DFT results

CAl4Br6O in R3m, #160 | SevenNet-0+D3(BJ) (machine-learned potential) | average volume per atom: 28.6 Å³/atom
ZnIn2GeO6 in R3, #146, -2.4% uniaxial strain along [0001], other dimensions held | DFT (PBEsol) | computed bandgap: 1.53 eV
C4H4N8O2 in P2_1/c, #14, -1.2% uniaxial strain along [001] | HSE06+D3 | computed smallest direct gap: 3.577 eV | hole conductivity effective mass (directional harmonic mean): 3.136 mₑ | E_strain: 0.104 meV/atom | uniaxial normal stress (compression negative): -0.049 GPa
SbS in P-3m1, -0.5% biaxial strain in the (0001) plane | r²SCAN+D4 | average volume per atom: 25.9 Å³/atom
C4H6N6Se3 in C2/c, #15 | PBE0 | computed bandgap: 2.77 eV
YPdGeSi in Cmcm, #63, +1% biaxial strain in the (010) plane | DFT (PBEsol) | density of states N(E) averaged over approximately EF ± 0.2 eV: 0.320 states/eV per atom | E_strain: 0.854 meV/atom | mean in-plane stress σ∥ (positive = tensile): 0.826 GPa
BiSH in P3m1, #156 | HSEsol (remark: doubtful: the gap is so narrow that the bands may be crossed or inverted) | computed bandgap: 0.10 eV
Ti5Co4Ag in P4/mmm | SevenNet-l3i5 (machine-learned potential) | ΔEf: -0.40 eV per atom